First-principles data

[r2SCAN] SrAgGe3 (I4mm): density of states within about 0.2 eV of the Fermi level = 0.257 states/eV per atom
[AM05] SrYRu2Ge2 (P4mm), on the lattice of SrCaRu2Ge2: density of states within about 0.2 eV of the Fermi level = 0.696 states/eV per atom
[PBEsol] PtPdRhZr (Pmmm, No. 47): density of states within about 0.2 eV of the Fermi level = 0.747 states/eV per atom, mean Fermi velocity = 3.379 10⁵ m/s, shear modulus (Hill average) = 110.1 GPa, Young's modulus (Hill average) = 284.7 GPa, Poisson's ratio (Hill average) = 0.292, longitudinal speed of sound in a polycrystal = 5.309 km/s
[r2SCAN] Al2Ru3Nb (Cmmm, No. 65): density of states within about 0.2 eV of the Fermi level = 0.310 states/eV per atom, Drude plasma energy (mean over directions) = 4.310 eV, resistivity times mean free path, ρλ (mean over directions) = 16.36 10⁻¹⁶ Ω m²
[WC] V4NbTi (F-43m, No. 216): density of states within about 0.2 eV of the Fermi level = 1.817 states/eV per atom
[PBEsol] Ru3Ni (C2/m, No. 12): density of states within about 0.2 eV of the Fermi level = 1.167 states/eV per atom, mean Fermi velocity = 3.924 10⁵ m/s, shear modulus (Hill average) = 172.5 GPa, Young's modulus (Hill average) = 436.8 GPa, Poisson's ratio (Hill average) = 0.266, longitudinal speed of sound in a polycrystal = 6.774 km/s
[optB88-vdW] L21 Zn2AgAu, on the lattice of ScAgZn2: density of states within about 0.2 eV of the Fermi level = 0.244 states/eV per atom, mean Fermi velocity = 14.35 10⁵ m/s
[HSE06] In4AsP2Te (Cmmm): density of states within about 0.2 eV of the Fermi level = 0.240 states/eV per atom
[revTPSS] IrRuMoO6 (P3m1, No. 156): density of states within about 0.2 eV of the Fermi level = 0.263 states/eV per atom, spin polarisation near the Fermi level = -2.56 %, largest spin moment on one atom = 1.646 μB
[PBEsol] PtPd5 (Cmmm): density of states within about 0.2 eV of the Fermi level = 2.009 states/eV per atom, shear modulus (Hill average) = 57.18 GPa, Young's modulus (Hill average) = 157.8 GPa, Poisson's ratio (Hill average) = 0.380, longitudinal speed of sound in a polycrystal = 4.627 km/s, transverse speed of sound in a polycrystal = 2.037 km/s
[optPBE-vdW] WNbRuNi (Pmmm): density of states within about 0.2 eV of the Fermi level = 0.779 states/eV per atom, mean Fermi velocity = 4.747 10⁵ m/s
[WC] V5Mo (P-3m1), +2.4% biaxial strain in the (0001) plane, other dimensions held: density of states within about 0.2 eV of the Fermi level = 1.513 states/eV per atom
[HSE03+SOC] BaAu2Bi2 (P21/m): density of states within about 0.2 eV of the Fermi level = 0.266 states/eV per atom
[HSE06] ZrSi2Ge (I4/mmm, No. 139): density of states within about 0.2 eV of the Fermi level = 0.455 states/eV per atom, mean Fermi velocity = 6.045 10⁵ m/s
[LDA] GaFe5 (C2/m, No. 12), +0.8% uniaxial strain along [010]: density of states within about 0.2 eV of the Fermi level = 0.627 states/eV per atom, spin polarisation near the Fermi level = 1.14 %, largest spin moment on one atom = 2.312 μB
[PBEsol] Zr3CuZn2 (P4/mmm): density of states within about 0.2 eV of the Fermi level = 0.815 states/eV per atom, shear modulus (Hill average) = 30.93 GPa, Young's modulus (Hill average) = 85.48 GPa, elastic constant C11 = 141.5 GPa, elastic constant C12 = 106.7 GPa, elastic constant C13 = 113.3 GPa
[OFR2] Sr2YScNi4Zn2 (C222): density of states within about 0.2 eV of the Fermi level = 0.665 states/eV per atom
[HISS+SOC] W5Mo4 (P-3m1, No. 164), +4.5% shear strain between [1-100] and [0001]: density of states within about 0.2 eV of the Fermi level = 0.286 states/eV per atom, shear stress = 8.444 GPa
[LDA] InCuPd2 (P4/mmm, No. 123): density of states within about 0.2 eV of the Fermi level = 0.218 states/eV per atom, mean Fermi velocity = 6.648 10⁵ m/s
[r2SCAN] ordered LaSn0.25Ge0.75 (Cm, No. 8), -2% biaxial strain in the (010) plane: density of states within about 0.2 eV of the Fermi level = 0.841 states/eV per atom, energy relative to the unstrained cell = 10.59 meV/atom, mean in-plane stress, positive in tension = -2.882 GPa
[r2SCAN] HfNb2TaC4 (Pmmm), on the lattice of TiNb2TaC4: density of states within about 0.2 eV of the Fermi level = 0.323 states/eV per atom
[LDA (VWN)] GaZn2Hf3 (P-3m1, No. 164): density of states within about 0.2 eV of the Fermi level = 0.693 states/eV per atom
[HSE06] Y2PtAu (Fm-3m): density of states within about 0.2 eV of the Fermi level = 0.499 states/eV per atom, mean Fermi velocity = 8.072 10⁵ m/s
[PBEsol] Tl2CuPSe2 (I-4m2, No. 119): density of states within about 0.2 eV of the Fermi level = 0.106 states/eV per atom, shear modulus (Hill average) = 20.93 GPa, Young's modulus (Hill average) = 55.81 GPa, elastic constant C11 = 89.87 GPa, elastic constant C12 = 31.20 GPa, elastic constant C13 = 47.30 GPa